Computed values

gas-phase ion-pair formation e⁻ + MoCp(OH)2 → MoCp(OH)⁺ + OH⁻ + e⁻ / r²SCAN-D4//ωB97X-D3(BJ) (remark: not checked against measurements; a ground state's spin is unsure) / thermochemical threshold Eth(0 K): 8.17 eV
the gas-phase ion-pair formation e⁻ + PtCl → Pt⁺ + Cl⁻ + e⁻ / B2GP-PLYP-D3(BJ)//ωB97X-D3(BJ) (remark: not checked against measurements) / thermochemical threshold Eth(0 K): 8.66 eV
gas-phase ion-pair formation e⁻ + AlMe2(CH2tBu) → AlMe2⁻ + CH2tBu⁺ (rearranged) + e⁻ / B2GP-PLYP-D3(BJ)//ωB97X-D3(BJ) (remark: not checked against measurements) / thermochemical threshold Eth(0 K): 8.97 eV
the gas-phase dissociative ionization e⁻ + Ru(C2H4) → Ru + C2H4⁺ + 2 e⁻ / r²SCAN-D4//ωB97X-D3(BJ) (remark: not checked against measurements; an atom's spin-orbit lowering may be too small) / thermochemical threshold Eth(0 K): 11.89 eV
MoCl⁺ formation from gas-phase MoOCl (e⁻ + MoOCl → MoCl⁺ + O + 2e⁻) / B2GP-PLYP-D3(BJ)//ωB97X-D3(BJ) (remark: not checked against measurements) / thermochemical threshold Eth(0 K): 14.44 eV
gas-phase dissociative electron attachment e⁻ + BMe2F → BMeF⁻ + CH3 / r²SCAN-D4//ωB97X-D3(BJ) (remark: not checked against measurements) / thermochemical threshold Eth(0 K): 4.05 eV
gas-phase dissociative ionization e⁻ + SnF4(thf) → SnF3(thf) + F⁺ + 2 e⁻, thf: tetrahydrofuran / r²SCAN-D4//ωB97X-D3(BJ) (remark: not checked against measurements) / thermochemical threshold Eth(0 K): 22.30 eV
electron-impact fragmentation of WF3 gas into the cation WF2⁺ and the atomic anion F⁻ / CCSD(T)//ωB97X-D3(BJ) (remark: not checked against measurements; a ground state's spin is unsure) / thermochemical threshold Eth(0 K): 10.41 eV
the gas-phase dissociative electron attachment e⁻ + InMe3(OMe2) → InMe3⁻ + Me2O / ωB97M-V//ωB97X-D3(BJ) (remark: not checked against measurements) / thermochemical threshold Eth(0 K): 0.33 eV
electron-attachment-induced cleavage of vapor-phase TiHCl into neutral TiH and the atomic chlorine anion / PBE0-D3(BJ)//ωB97X-D3(BJ) (remark: not checked against measurements) / thermochemical threshold Eth(0 K): 1.27 eV
electron-induced ion-pair dissociation of gaseous HfF(NH3) into NH3⁺ and HfF⁻ / CCSD(T)//ωB97X-D3(BJ) (remark: not checked against measurements) / thermochemical threshold Eth(0 K): 10.88 eV
gas-phase DEA reaction SiFBr + e⁻ → SiF⁻ + Br / CCSD(T)//ωB97X-D3(BJ) (remark: not checked against measurements) / thermochemical threshold Eth(0 K): 3.04 eV
gas-phase dissociative ionization e⁻ + THF → C4H7O (SMILES [CH]1CCCO1) + H⁺ + 2 e⁻, parent molecule: tetrahydrofuran / PBE0-D3(BJ)//ωB97X-D3(BJ) / thermochemical threshold Eth(0 K): 17.40 eV
gas-phase dissociative electron attachment e⁻ + LaH(OMe)2 → La(OMe)2⁻ + H / r²SCAN-D4//ωB97X-D3(BJ) (remark: not checked against measurements) / thermochemical threshold Eth(0 K): 2.22 eV
electron-attachment-induced cleavage of vapor-phase MoF2Cl into neutral MoFCl and the atomic fluorine anion / PBE0-D3(BJ)//ωB97X-D3(BJ) (remark: not checked against measurements) / thermochemical threshold Eth(0 K): 2.01 eV
the gas-phase dissociative ionization e⁻ + SiF2(OSiH3) → SiF(OSiH3)⁺ + F + 2 e⁻ / PBE0-D3(BJ)//ωB97X-D3(BJ) (remark: not checked against measurements) / thermochemical threshold Eth(0 K): 13.92 eV
gas-phase EI fragmentation pathway TiI3 + e⁻ → TiI2 + I⁺ + 2e⁻ / ωB97M-V//ωB97X-D3(BJ) (remark: not checked against measurements; includes a large, rough spin-orbit shift) / thermochemical threshold Eth(0 K): 12.94 eV
ionizing electron–CH2FCHF collision in the gas phase that yields the CH2F cation, a neutral CHF fragment and 2 free electrons, parent molecule: 1,2-difluoroethyl radical / CCSD(T)//ωB97X-D3(BJ) (remark: not checked against measurements) / thermochemical threshold Eth(0 K): 12.68 eV
electron-attachment-induced cleavage of vapor-phase FeOF2 into neutral FeOF and the atomic fluorine anion / B2GP-PLYP-D3(BJ)//ωB97X-D3(BJ) (remark: not checked against measurements; the double hybrid and the other functionals disagree; spin-contaminated; an electronic state is unsure; a ground state's spin is unsure) / thermochemical threshold Eth(0 K): -1.21 eV
gas-phase dissociative electron attachment e⁻ + GeCl3(NMe2) → GeCl3⁻ + NMe2 / r²SCAN-D4//ωB97X-D3(BJ) (remark: not checked against measurements) / thermochemical threshold Eth(0 K): -0.97 eV
gas-phase ion-pair formation e⁻ + InMe2(NiPr2) → InMe2⁻ + NiPr2⁺ (rearranged) + e⁻ / PBE0-D3(BJ)//ωB97X-D3(BJ) (remark: not checked against measurements) / thermochemical threshold Eth(0 K): 6.51 eV
electron-attachment-induced cleavage of vapor-phase MoOClI into neutral MoOI and the atomic chlorine anion / PBE0-D3(BJ)//ωB97X-D3(BJ) (remark: not checked against measurements) / thermochemical threshold Eth(0 K): 0.90 eV
ionizing electron–VO(NH2) collision in the gas phase that yields the VO cation, a neutral NH2 fragment and 2 free electrons / PBE0-D3(BJ)//ωB97X-D3(BJ) (remark: not checked against measurements) / thermochemical threshold Eth(0 K): 10.62 eV
gas-phase DEA reaction GeFCl3 + e⁻ → GeCl3⁻ + F / CCSD(T)//ωB97X-D3(BJ) (remark: not checked against measurements) / thermochemical threshold Eth(0 K): 1.37 eV